{"compound": "perovskite-phase CaTiO3 with 2 bismuth substituted for calcium and 1 calcium vacancy for every 8 formula units", "system": "minimum-energy configuration among those sampled, fully optimized, Pm symmetry, a ≤ b ≤ c in pseudocubic notation, monodomain, clamped-cell response at 0 K", "method": "DFT-LDA", "remark": "the same calculation in r2SCAN+rVV10 missed its lab check; the perovskite cell's tilts and polarity may come from its cation order; the cell is polar, so this may be a frozen ferroelectric's response; r2SCAN+rVV10 overestimates undoped CaTiO3's permittivity", "average total (electronic + ionic) dielectric constant": 135, "total (electronic + ionic) dielectric constant along a": 140, "static relative permittivity along the b axis": 151, "static k value in the c direction": 115}
{"compound": "BCl3 on the bare 4H-SiC(11-20) surface", "system": "intact molecule, surface coverage 0.93 nm^-2", "method": "HSE06-D3//r2SCAN+rVV10", "remark": "the same calculation in r2SCAN+rVV10 missed its lab check; at best metastable, as a reacted form is lower in r2SCAN+rVV10", "electronic adsorption energy ΔE_ads, exothermic negative [eV]": -3.45}
{"compound": "near-interface H interstitial in GeO2/Ge(111)", "system": "1.2 Å from interface 1 in a-GeO2, bonded to 1 O for q = +1 and to 1 O for q = -1", "method": "HSE", "remark": "one site in one model; the H stays a proton, with its electrons on the stack's own atoms; this method missed its lab check", "E(+1/-1) − E_V, with E_V of Ge [eV]": 0.55, "CTL (+1/-1) depth below the Ge CBM [eV]": 0.11, "thermodynamic charge-state transition energy (+1/-1) measured from the valence band top of amorphous GeO2 [eV]": 3.89, "energy from the +1/-1 transition level up to the amorphous GeO2 CBM [eV]": 1.30}
{"compound": "aqueous cleavage of the Si-C bond of SiF3-C≡CH (a cluster model of a low-k film, as made or after a plasma) by acid hydrolysis with H3O⁺", "system": "3 additional explicit water molecules, 1 M etchant, associative mechanism", "method": "ωB97M-V/SMD//B3LYP-D4", "remark": "this method missed its lab check; probably too high, as the hydronium must stay beside the bond", "Gibbs free energy barrier at 25 °C (largest rise from the reactants or any preceding minimum) [kJ mol⁻¹]": 126.0, "base-10 logarithm of the per-bond Eyring rate in s⁻¹ at 25 °C and an etchant concentration of 1 mol L⁻¹": -9.3, "common logarithm of the per-bond second-order rate constant k_2 in L mol⁻¹ s⁻¹ (Eyring theory, 25 °C, infinite dilution)": -9.3}
{"compound": "β-Si3N4", "space_group": "P63/m", "system": "Ag on Si's site, charge 0, spin 3/2, about Cs symmetry, nucleus: Si with 4 N at 1.71 to 1.74 Å, 4.13 Å from the atom with the most spin, mean of 2 alike", "method": "HSE", "spin-up minus spin-down electron count in the atom's Voronoi cell [electrons]": 0.006, "local s-channel spin population (PAW-sphere projection) [electrons]": -0.002, "l = 1 component of the spin population in the atom's PAW sphere [electrons]": -0.002, "d-projected spin magnetization within the atom's PAW sphere [electrons]": 0.007}
{"compound": "an intermediate of the gas-phase protolysis SiH(N(CH3)2)3 + HI → SiHI(N(CH3)2)2 + HN(CH3)2", "system": "singlet, whose only reacting bonds are the old Si-N and the new H-N", "method": "r2SCAN-D4//ωB97X-D3(BJ)", "remark": "not checked against measurements", "298 K enthalpy referenced to the isolated reactants [kJ mol⁻¹]": -67.3}
{"compound": "amorphous In-Ga-Zn oxide (In:Ga:Zn = 5:1:3)", "system": "Zn atom (bonded to 3 O and 1 H; to 4 O without the defect; 1.84 Å from the defect) at an O vacancy with one H 3.0 Å away (charge -1; as H on metal; the missing O was bonded to 1 Ga and 2 Zn; the metals nearest to the vacant site are Ga at 1.6 Å, Zn at 1.7 Å, Zn at 2.0 Å, Zn at 3.0 Å and Zn at 3.2 Å)", "method": "r²SCAN", "remark": "such values missed their lab check; a learned potential made the glass; it may ionize in a larger cell; metals trap two of the electrons, and in HSE06 such forms are almost never as stable as charge +1", "⁶⁷Zn NMR quadrupolar coupling parameter C_Q [MHz]": 32.7, "asymmetry η_Q of the quadrupole coupling tensor": 0.34}
{"compound": "aqueous conversion of [Ru(NH3)6(H2O)]⁴⁺ (capped trigonal prismatic, singlet) to [Ru(NH3)6]⁴⁺ (octahedral, triplet)", "system": "H₂O(l) used to balance the equation", "method": "r2SCAN-D4/SMD//B3LYP-D4 with no outer waters", "remark": "not checked against measurements", "Gibbs energy change under standard-state conditions at 25 °C [kJ mol⁻¹]": -2.5}
{"compound": "gaseous Re(OOH)Cl4", "method": "PBE0-D3(BJ)//ωB97X-D3(BJ)", "remark": "the singlet is spin-contaminated, so the true gap may be twice this; strong spin-orbit coupling is left out", "spin-state splitting (singlet minus triplet) [kJ mol⁻¹]": 30.2}
{"compound": "Si(100)-(2×1), with one Cl on each dimer atom", "system": "etch step (*Ge)2(*SiCl)SiCl + Cl(g) → (*Ge)(*SiCl)SiCl2 + *Ge• (Cl• breaking the Si-Ge back bond, from the Si side; Ge in place of two of the site's Si neighbours), 1.18 nm² cell", "method": "RPBE//r2SCAN+rVV10", "remark": "not checked against measurements; without the halogen atom's spin-orbit coupling", "adsorption energy of the reactant in the initial state, negative when bound [eV]": -0.13}
{"compound": "ring-opening step cyclo[C(CH3)(O)CHCCCH]* -> CH3C(O)CHCCCH* on the Rh(100) surface", "method": "optB88-vdW//rev-vdW-DF2", "remark": "the same calculation in rev-vdW-DF2 missed its lab check", "E_TS − E_IS, with the adsorbed reactant as initial state [eV]": 1.08}
{"compound": "2H-tungsten(IV) sulfide", "system": "Mo interstitial (Mo_i)", "method": "DD-RSH-CAM", "nearest-neighbour Mo–S distance, charge state +3 [Å]": 2.45, "nearest-neighbour Mo–S distance, charge state +2 [Å]": 2.47, "nearest-neighbour Mo–S distance, charge state 0 [Å]": 2.27, "nearest-neighbour Mo–S distance, charge state -1 [Å]": 2.22}